Calculated properties

formula & space group & case & theory & remark & result \\
\hline
amorphous InGaZnO_x (In/Ga/Zn molar ratio 4/2/3) & - & O atom (bonded to 1 In and 2 Ga; 3.72 Å from the defect) at interstitial H (charge -1; as H on metal; nearest metals In at 1.9 Å, In at 2.1 Å, In at 3.0 Å, Zn at 3.3 Å and Ga at 3.6 Å) & r2SCAN meta-GGA & not checked against measurements; a learned potential made the glass; usually not the lowest form at this charge; without the cell's charged background, about 0.2 eV higher per unit of positive charge; with the core hole its sign may differ & initial-state O 1s binding energy relative to the average for oxygen in the defect-free film 0.11 eV; change in the atom's initial-state O 1s binding energy on introducing the defect -0.12 eV \\
a-MoO$_3$ with 4.1 OH/nm² (Mo native oxide model) & - & MoO2Cl2 adsorbed on a full inhibitor layer of butanethiol (bound by BuSH + OH* → C4H9S* + H2O; 4.1 per nm²), supercell area of 1.46 nm² & transition-state theory on HSE06-D3(BJ)//r2SCAN+rVV10 & not checked against measurements; one patch of a glass that a learned potential made; with estimated vibrations & activation energy of non-dissociative desorption at 400 °C (Arrhenius) 0.58 eV; log10[k$_{des}$,mol (s⁻¹)] at 250 °C 10.8; log10[k$_{des}$,mol (s⁻¹)] at 400 °C 12.1; log10[k$_{des}$,mol (s⁻¹)] at 550 °C 12.9 \\
bare Mo(110) surface & - & reaction MoO2Cl2 → MoO2Cl* + Cl* at a full inhibitor layer of N,N-dimethylaniline (bound by PhNMe2 → C8H10N* + ½ H2; 2.0 per nm²), supercell area of 1.54 nm² & optB88-vdW//r2SCAN+rVV10 & not checked against measurements & E(adsorbed products) − E(separated reactants) -1.74 eV \\
wurtzite-structure AlN containing 25 at.% calcium and 25 at.% titanium relative to total cations & - & cell and ions relaxed to zero stress, single Al$_{24}$Ca$_{12}$Ti$_{12}$N$_{48}$ SQS cell & r2SCAN meta-GGA & the same calculation in r2SCAN+rVV10 missed its lab check & in-plane optical dielectric constant (perpendicular to c) 5.46; high-frequency dielectric constant parallel to the c axis 5.57 \\
wurtzite GaN with Zn on 8.33% of the cation sites and Zr on 8.33% of the cation sites & - & stress-free, one quasi-random Ga40Zn4Zr4N48 cell, single domain & DFT-LDA & not checked against measurements & piezoelectric stress coefficient e$_{33}$ 1.27 C/m2; piezoelectric stress coefficient e$_{31}$ -0.55 C/m2; piezoelectric stress coefficient e$_{15}$ -0.32 C/m2; e$_{31}$,eff of a substrate-clamped thin film -0.97 C/m2 \\
GaP & F-43m & in tension along [100], other stresses relaxed & RPBE & the same calculation in r2SCAN missed its lab check & theoretical tensile strength, taken at the first true-stress peak 22.3 GPa \\
Si$_{0.5}$Ge$_{0.5}$(100) with Si–OH and Ge–H on every dimer, alternating sides along the dimer row & - & O atom (in O2; bonded to O, and to Si of the surface; one of 2 alike) of reacted O2 (inserted into a surface Si-Si bond), adsorption density 0.82 nm⁻² & HSE06 ΔSCF on r2SCAN+rVV10 geometries & one random arrangement of the alloy; other products may be lower; less sure, as electrons probably drifted into a level that the hole pulls down & O 1s binding energy (referenced to the vacuum level of the adsorbate-free surface, calibrated to one measured line) 536.26 eV \\
the gas-phase dissociative electron attachment e⁻ + SiH3(SH) → SiH2(SH) + H⁻ & - & - & CCSD(T)//ωB97X-D3(BJ) & not checked against measurements & thermodynamic threshold energy at 0 K 3.10 eV \\